| crystal | symmetry | case | functional | remark | result |
|---|---|---|---|---|---|
| ordered Mg0.2Zn0.8O | P3m1 | at T = 600 K | r²SCAN | - | phonon thermal conductivity 13 W/(m·K); monoisotopic lattice thermal conductivity 14 W/(m·K); phonon thermal conductivity κph in grains of size 100 nm 9.2 W/(m·K); lattice contribution to the thermal diffusivity 4.0 mm²/s; volumetric specific heat at constant volume 3.28 MJ/(m³ K); heat-capacity-weighted anharmonic linewidth-to-frequency ratio in percent 2.1 |
| CdMg5S6 | C2/m | at T = 300 K | r²SCAN | - | phononic part of the thermal conductivity for heat flow along the crystallographic a axis 4.5 W/(m·K); κ_lat (b axis) 4.3 W/(m·K); c-axis lattice thermal conductivity 4.7 W/(m·K) |
| CmHCl2 | R3m | at T = 300 K | r2SCAN+rVV10 | - | phononic part of the thermal conductivity for heat flow along the crystallographic a axis 13 W/(m·K); κ_lat (b axis) 13 W/(m·K); c-axis lattice thermal conductivity 1.2 W/(m·K) |
| wurtsalt ZrZnN2 | P3m1 | at T = 600 K | r²SCAN | - | phonon thermal conductivity 3.8 W/(m·K); monoisotopic lattice thermal conductivity 3.8 W/(m·K); phonon thermal conductivity κph in grains of size 100 nm 3.2 W/(m·K); lattice contribution to the thermal diffusivity 1.2 mm²/s; volumetric specific heat at constant volume 3.15 MJ/(m³ K); heat-capacity-weighted anharmonic linewidth-to-frequency ratio in percent 7.7 |
| OsCrSr2O6 | R-3 | at T = 300 K | r2SCAN+U | - | phonon thermal conductivity 3.7 W/(m·K); monoisotopic lattice thermal conductivity 3.7 W/(m·K); phonon thermal conductivity κph in grains of size 100 nm 3.3 W/(m·K); lattice contribution to the thermal diffusivity 1.3 mm²/s; volumetric specific heat at constant volume 2.76 MJ/(m³ K); heat-capacity-weighted anharmonic linewidth-to-frequency ratio in percent 2.5 |
| Fe2O5Te | P21/c | at T = 600 K | r2SCAN+U | - | phononic part of the thermal conductivity for heat flow along the crystallographic a axis 2.5 W/(m·K); κ_lat (b axis) 2.5 W/(m·K); c-axis lattice thermal conductivity 2.4 W/(m·K) |
| InZn2AgS4 | I-42m | at T = 300 K | r²SCAN | - | phononic part of the thermal conductivity for heat flow along the crystallographic a axis 3.7 W/(m·K); κ_lat (b axis) 3.7 W/(m·K); c-axis lattice thermal conductivity 3.3 W/(m·K) |
| MnNa6Se4 | P63mc | at T = 300 K | r2SCAN+rVV10 | - | phonon thermal conductivity 0.99 W/(m·K); monoisotopic lattice thermal conductivity 1.0 W/(m·K); phonon thermal conductivity κph in grains of size 100 nm 0.82 W/(m·K); lattice contribution to the thermal diffusivity 0.61 mm²/s; volumetric specific heat at constant volume 1.63 MJ/(m³ K); heat-capacity-weighted anharmonic linewidth-to-frequency ratio in percent 4.0 |
| K3BS3 | P21/c | at T = 300 K | r2SCAN+rVV10 | - | phonon thermal conductivity 0.62 W/(m·K); monoisotopic lattice thermal conductivity 0.62 W/(m·K); phonon thermal conductivity κph in grains of size 100 nm 0.59 W/(m·K); lattice contribution to the thermal diffusivity 0.43 mm²/s; volumetric specific heat at constant volume 1.43 MJ/(m³ K); heat-capacity-weighted anharmonic linewidth-to-frequency ratio in percent 6.2 |
| InBi3S6 | R3m | at T = 300 K | r2SCAN+rVV10 | - | phononic part of the thermal conductivity for heat flow along the crystallographic a axis 1.9 W/(m·K); κ_lat (b axis) 1.9 W/(m·K) |
| PtZn2O4 | P4322 | at T = 300 K | r²SCAN | - | phononic part of the thermal conductivity for heat flow along the crystallographic a axis 19 W/(m·K); κ_lat (b axis) 19 W/(m·K); c-axis lattice thermal conductivity 22 W/(m·K) |
| RhCuGeS4 | Imma | at T = 300 K | r²SCAN | - | phononic part of the thermal conductivity for heat flow along the crystallographic a axis 11 W/(m·K); κ_lat (b axis) 12 W/(m·K); c-axis lattice thermal conductivity 12 W/(m·K) |
| ordered AgIn0.5Al0.5O2 | P-3m1 | at T = 600 K | r²SCAN | - | phononic part of the thermal conductivity for heat flow along the crystallographic a axis 6.5 W/(m·K); κ_lat (b axis) 6.5 W/(m·K); c-axis lattice thermal conductivity 7.6 W/(m·K) |
| trirutile cobalt antimonate | - | at T = 300 K | r2SCAN+U | - | phonon thermal conductivity 27 W/(m·K); monoisotopic lattice thermal conductivity 28 W/(m·K); phonon thermal conductivity κph in grains of size 100 nm 14 W/(m·K); lattice contribution to the thermal diffusivity 10 mm²/s; volumetric specific heat at constant volume 2.68 MJ/(m³ K); heat-capacity-weighted anharmonic linewidth-to-frequency ratio in percent 0.84 |
| RbPt2S3 | R-3m | at 300 K | r²SCAN | - | phononic part of the thermal conductivity for heat flow along the crystallographic a axis 3.7 W/(m·K); κ_lat (b axis) 3.7 W/(m·K); c-axis lattice thermal conductivity 0.58 W/(m·K) |
| ordered WTe1.5Se0.5 | Pm | at T = 600 K | r2SCAN+rVV10 | metallic, and in good metals electrons carry most of the heat; the lattice part leaves out scattering by electrons, so may be too high | phonon thermal conductivity 4.0 W/(m·K); monoisotopic lattice thermal conductivity 4.0 W/(m·K); phonon thermal conductivity κph in grains of size 100 nm 2.8 W/(m·K); lattice contribution to the thermal diffusivity 2.5 mm²/s; volumetric specific heat at constant volume 1.60 MJ/(m³ K); heat-capacity-weighted anharmonic linewidth-to-frequency ratio in percent 1.4 |